Simulation summary

Formula & Case & Functional & Remark & Core-level Ru 3d5/2 binding-energy shift (relative to Ru bonded to 10 C in gaseous Ru(EtCp)(dmpd), after adding the adsorbate-free surface's work function) [eV] & Initial-state part of the Ru 3d5/2 shift (relative to Ru bonded to 10 C in gaseous Ru(EtCp)(dmpd), after adding the adsorbate-free surface's work function) [eV] & Final-state (screening) part of the Ru 3d5/2 shift (relative to Ru bonded to 10 C in gaseous Ru(EtCp)(dmpd), after adding the adsorbate-free surface's work function) [eV] \\
\hline
bare, unpassivated (110) RuAl & Ru atom (bonded to 6 C, and to 2 Al and 2 Ru of the surface) of intact adsorbed (2,4-dimethylpentadienyl)(ethylcyclopentadienyl)ruthenium, adsorbed at an areal density of 1.00/nm² & r2SCAN ΔSCF on r2SCAN+rVV10 geometries & not checked against measurements; partly dissociated, with a bond stretched by over 18%; less sure for a transition metal in a compound & -1.32 & 1.19 & -2.51 \\